DFT results

Crystal	Case	Functional	Remark	¹⁷O quadrupole coupling constant [MHz]	Asymmetry of the EFG tensor
baddeleyite-type hafnium oxide	pair made of Al substituting for Hf and H at an interstitial site, charge -1, spin 1/2, about C1 symmetry, nucleus: O with 4 Hf at 2.12 to 2.28 Å, 2.16 Å from the atom with the most spin	HSE06	this charge is never the stable one; the sign means little, as η is near 1	-0.43	0.99